1. α-Al2O3 (space group R-3c, no. 167), (Zn_Al–H_i) defect complex, total magnetic moment 1 μB for q = +1 and 0 μB for q = 0: HISS mass-weighted structural difference ΔQ = (Σ mi ΔR_i²)^½ between charge states +1 and 0 2.57 amu^½ Å, maximum atomic displacement between charge states +1 and 0 0.25 Å
2. 4H-SiC, (Mg_Si–F_i) defect complex, at the h site of Si, total magnetic moment 1 μ_B for q = -2 and 0 μ_B for q = -3: r2SCAN (remark: one charge is never the lowest (negative U); the pair isn't bound at some charges) mass-weighted structural difference ΔQ = (Σ mi ΔR_i²)^½ between charge states -2 and -3 1.28 amu^½ Å, maximum atomic displacement between charge states -2 and -3 0.17 Å
3. HfZrO4 (space group Pc), W on Hf's site next to interstitial H, net spin 1 μB at charge -2 and 0 μB at charge -3, in a metastable form at charge -3: r2SCAN mass-weighted structural difference ΔQ = (Σ mi ΔR_i²)^½ between charge states -2 and -3 2.06 amu^½ Å, maximum atomic displacement between charge states -2 and -3 0.09 Å